Calculated properties

Task: estimate the HSE06@PBE result for InGa2AlO6 in Cm (+1.6% biaxial strain in the (001) plane).
Answer: calculated band gap E$_g$ 3.9 eV

Q: What does DFT (LDA) give for Al2B2As3P in P-6m2?
A: The calculated band gap E$_g$ is 0.0 eV.